Computed values

* a-SiNaBaOx (Si:Na:Ba = 74:20:6): r2SCAN+rVV10 (remark: a learned potential made the glass) density 2.533 g/cm³, Young's modulus 52.0 GPa, average coordination number of the cations 4.35, average bond length d_avg 1.917 Å, formation energy per atom (E_form) -2.91 eV atom⁻¹
* Zr–Nb–B metallic glass (53 at.% Zr, 22 at.% Nb and 25 at.% B): r2SCAN meta-GGA (remark: a learned potential made the glass) density 6.642 g/cm³, ⟨CN⟩ 11.7, average bond length d_avg 2.916 Å, formation energy per atom (E_form) -0.124 eV atom⁻¹
* a-AlMgTaOx (Al:Mg:Ta = 80:14:6): r2SCAN+rVV10 (remark: a learned potential made the glass) density 3.581 g/cm³, Young's modulus 138 GPa, average coordination number of the cations 4.67, average bond length d_avg 1.853 Å, formation energy per atom (E_form) -3.18 eV atom⁻¹
* Co–B metallic glass (71 at.% Co and 29 at.% B): r2SCAN meta-GGA (remark: a learned potential made the glass) density 8.129 g/cm³, ⟨CN⟩ 11.9, average bond length d_avg 2.353 Å, formation energy per atom (E_form) -0.00385 eV atom⁻¹
* a-Ge–Te–Se (26 at.% Ge, 18 at.% Te and 56 at.% Se): r2SCAN+rVV10 (remark: a learned potential made the glass) density 4.448 g/cm³, Young's modulus 14.9 GPa, ⟨CN⟩ 2.54, average bond length d_avg 2.442 Å, formation energy per atom (E_form) -0.119 eV atom⁻¹
* Fe–B–C metallic glass (75 at.% Fe, 15 at.% B and 10 at.% C): r2SCAN meta-GGA (remark: a learned potential made the glass) density 7.257 g/cm³, ⟨CN⟩ 11.8, average bond length d_avg 2.447 Å, formation energy per atom (E_form) 0.109 eV atom⁻¹
* a-Si-Al-O-N (cation ratio Si:Al = 63:37, N/(N+O) = 0.12): r2SCAN+rVV10 (remark: a learned potential made the glass) density 2.605 g/cm³, Young's modulus 107 GPa, average coordination number of the cations 4.13, average bond length d_avg 1.706 Å, formation energy per atom (E_form) -2.75 eV atom⁻¹
* a-Al-Lu-Zr-O-N (cation ratio Al:Lu:Zr = 51:41:8, N/(N+O) = 0.5): r2SCAN+rVV10 (remark: a learned potential made the glass) density 6.307 g/cm³, Young's modulus 145 GPa, average coordination number of the cations 4.78, average bond length d_avg 2.076 Å, formation energy per atom (E_form) -2.43 eV atom⁻¹
* a-Al-Sr-Si-Ba-O-N (cation ratio Al:Sr:Si:Ba = 45:27:23:5, N/(N+O) = 0.32): r2SCAN+rVV10 (remark: a learned potential made the glass) density 3.612 g/cm³, Young's modulus 98.5 GPa, average coordination number of the cations 4.92, average bond length d_avg 2.183 Å, formation energy per atom (E_form) -2.57 eV atom⁻¹
* a-Ge–As–Sb–Te (5 at.% Ge, 13 at.% As, 21 at.% Sb and 61 at.% Te): r2SCAN+rVV10 (remark: a learned potential made the glass) density 5.699 g/cm³, Young's modulus 20.4 GPa, ⟨CN⟩ 2.68, average bond length d_avg 2.802 Å, formation energy per atom (E_form) 0.0473 eV atom⁻¹
* amorphous B61Y39 oxide: r2SCAN+rVV10 (remark: a learned potential made the glass) density 3.666 g/cm³, Young's modulus 81.8 GPa, average coordination number of the cations 4.62, average bond length d_avg 1.941 Å, formation energy per atom (E_form) -3.13 eV atom⁻¹
* a-AlHfOx (Al:Hf = 72:28): r2SCAN+rVV10 (remark: a learned potential made the glass) density 5.448 g/cm³, Young's modulus 164 GPa, average coordination number of the cations 5.17, average bond length d_avg 1.921 Å, formation energy per atom (E_form) -3.37 eV atom⁻¹
* amorphous Ti53Al47 oxide: r2SCAN+rVV10 (remark: a learned potential made the glass) density 3.644 g/cm³, Young's modulus 139 GPa, average coordination number of the cations 5.19, average bond length d_avg 1.892 Å, formation energy per atom (E_form) -3.26 eV atom⁻¹
* amorphous Zr36Hf26Al23Y15 oxide: r2SCAN+rVV10 (remark: a learned potential made the glass) density 6.008 g/cm³, Young's modulus 132 GPa, average coordination number of the cations 5.92, average bond length d_avg 2.089 Å, formation energy per atom (E_form) -3.61 eV atom⁻¹
* a-Si-Al-Mg-Ta-O-N (cation ratio Si:Al:Mg:Ta = 39:30:19:12, N/(N+O) = 0.2): a learned potential density 3.564 g/cm³, total atom concentration 78.83 atoms/nm³, average coordination number of the cations 4.386
* a-TiAlHfOx (Ti:Al:Hf = 40:33:27): r2SCAN+rVV10 (remark: a learned potential made the glass) density 5.409 g/cm³, Young's modulus 139 GPa, average coordination number of the cations 5.53, average bond length d_avg 1.960 Å, formation energy per atom (E_form) -3.39 eV atom⁻¹